Calculated properties

SiO2 (amorphous, surface OH: 4.1 nm⁻²), band of the Si-O stretch of OH bonded to Si (mixed with the bend of OH bonded to Si; wag of SiH2 bonded to two O; the lower in wavenumber of 2 such; one mode per cell) at the reacting site after the step O-H* + O-SiH3* → (O)2SiH2* + H2 (earlier: SiH3(NiPr2) binds at O-H and loses NiPr2 as HNiPr2), 1.5 nm² supercell / r2SCAN+rVV10 (remark: such values missed their lab check in r2SCAN+rVV10; one small patch, and a learned potential made the glass; the product may have lower forms) / harmonic wavenumber: 920 cm-1
CH3CH2CH2C/Ru(10-11) adsorption system / optB88-vdW//rev-vdW-DF2 (remark: the same calculation in rev-vdW-DF2 missed its lab check) / formation energy (against CH4(g) and H2(g)): 1.56 eV
Al-doped tetragonal (P42/nmc) Hf0.5Zr0.5O2 with Al on 6.25% of cation sites and compensating vacancies on 1.56% of O sites, Hf15Zr15Al2O63 SQS supercell, one configuration, matched to the polar phase's (001) plane at 0% biaxial strain, own lowest-energy orientation / PBEsol (remark: not checked against measurements; the tetragonal cell is distorted, and is tetragonal only on average) / mean optical permittivity: 5.13
gaseous FeCp(CO), name: carbonyl(cyclopentadienyl)iron / binary-encounter-Bethe (BEB) theory on Hartree-Fock orbitals with an ωB97M-V threshold (remark: not checked against measurements; Hartree-Fock's electronic state may differ from DFT's) / total electron-impact ionization cross section at 8 eV: 0.0599 Å² / total electron-impact ionization cross section at 10 eV: 0.518 Å² / total electron-impact ionization cross section at 12 eV: 1.34 Å² / total electron-impact ionization cross section at 15 eV: 2.50 Å² / total electron-impact ionization cross section at 20 eV: 5.38 Å² / total electron-impact ionization cross section at 30 eV: 10.2 Å²
F-covered Cu(100) (1.0 F atoms per nm² on the terrace), etch step *CuF + *F → CuF2(g) (the Cu is an adatom, and takes F from the terrace), surface unit cell of 1.01 nm² / r2SCAN+rVV10 (remark: the open-shell product is less sure) / zero-point correction to the reaction energy (to the separated products): -0.02 eV
EtI adsorbed on bare W(110), 0.88 intact molecules per nm² / vdW-DF2 (remark: at best metastable, as a reacted form is lower in r2SCAN+rVV10) / shortest bond from adsorbate I to surface W: 2.98 Å
GaN, layered hexagonal, buckling suppressed by constraint, Sc dopant on 25% of cation sites, 0 GPa, Ga36Sc12N48 quasirandom supercell, single configuration / r2SCAN (remark: not checked against measurements) / energy relative to the wurtzite phase: 278.8 meV per formula unit
amorphous InGaZnO4, O atom (neighbours Zn at 1.98 Å (which has 4 O), In at 2.19 Å (6 O), In at 2.23 Å (5 O), In at 2.24 Å (6 O); 2.63 Å from the defect) at an O vacancy holding one H (charge +1; as H on metal; the missing O was bonded to 2 In and 2 Zn; nearest metals Zn at 1.9 Å, In at 2.0 Å, In at 2.4 Å, Zn at 2.5 Å and Zn at 3.8 Å) / r2SCAN ΔSCF (remark: not checked against measurements; a learned potential made the glass; without the cell's charged background, about 0.2 eV higher per unit of positive charge) / core-level O 1s binding-energy shift (relative to its element's mean in the defect-free film): -0.13 eV
amorphous HfO2 with 6.7 OH per 100 Å² of surface, reaction [C5H13O2Si]* + Ru(tmm)(CO)3 → [C5H13O2Si]Ru(tmm)(CO)2* + CO (Ru(tmm)(CO)3 = tricarbonyl(trimethylenemethane)ruthenium) at a full inhibitor layer of trimethoxy(propyl)silane (bound by Si(nPr)(OMe)3 + H* → SiC5H13O2* + CH4O; 2.5 per nm²), less one molecule per cell,, 1.19 nm² surface unit cell / ωB97M-V//r2SCAN+rVV10 (remark: not checked against measurements; one patch of a glass that a learned potential made) / reaction energy (from the separated reactants to the adsorbed products): 0.28 eV / reaction energy (from the separated reactants to the separated products): 0.46 eV
initially clean TiN(100) after adsorption of 2.8 Cl atoms per nm², removal of one surface atom as TiCl(g), surface unit cell of 0.71 nm² / rev-vdW-DF2//r2SCAN+rVV10 (remark: not checked against measurements; an upper bound) / removal energy (at the easiest site found, with any ligands taken from the surface): 8.03 eV
gas-phase reaction Zr(NMe2)4 + HF → ZrF(NMe2)3 + HNMe2 / transition-state theory on ωB97M(2)//PBE0-D3(BJ) (remark: not checked against measurements; the reactants first form a complex; the barrier from the reactants' complex may be much higher) / log10 of the rate per molecule in s⁻¹ under 100 Pa of the co-reactant (300 °C): 6.6 / log10 of the rate per molecule in s⁻¹ under 100 Pa of the co-reactant (400 °C): 6.0
O-substituted monolayer MoS2 with 8.6 S atoms per nm² replaced, surface unit cell of 1.40 nm² / r2SCAN+rVV10 (remark: from a provisional projection) / mean O-Mo ICOHP (added O bonded to 3 Mo): -3.51 eV / mean O-Mo bond order ICOBI (added O bonded to 3 Mo): 0.54
reaction Ti(CH3CH(CH3)O)(CH3C(CH3)O)* → Ti(CH3CH(CH3)O)* + CH3C(CH3)O* on Si-terminated C54-TiSi2(111) / RPBE//rev-vdW-DF2 (remark: this method puts whole depositions too far uphill) / reaction energy (each species adsorbed separately): 0.18 eV
oxygen vacancy with 2 incorporated hydrogen atoms near the interface of amorphous Al2O3 on amorphous InGaZn4O7, within non-crystalline Al2O3, 0.1 Å from interface no. 1 / TASK (remark: one site in one model; the passivant doesn't stay bonded at the defect; the same calculation in HSE06 missed its lab check) / transition level above valence band of amorphous InGaZn4O7 (+4/+2): 0.66 eV
fluorine-on-oxygen substitutional defect in amorphous indium-gallium-zinc oxide (In:Ga:Zn molar ratio of 3:1:1), O site originally coordinated by Ga (2.00 Å) and three In (2.19, 2.32 and 2.34 Å) / HSE06 (relaxed in HSE06) (remark: a learned potential made the glass; not checked against measurements; one site in one model) / transition level below conduction band (+1/-1): -0.69 eV
clean Mo(110), reaction Si(OH)(OtBu)3 → Si(OH)(OtBu)2* + OtBu* (Si(OH)(OtBu)3 = tris(tert-butoxy)(hydroxy)silane), 1.12 nm² surface unit cell / rev-vdW-DF2//r2SCAN+rVV10 (remark: r2SCAN+rVV10 missed its lab check on barriers; crowded by its periodic images; the adsorbed molecule has a nearly broken bond) / activation barrier (from the adsorbed state): 0.19 eV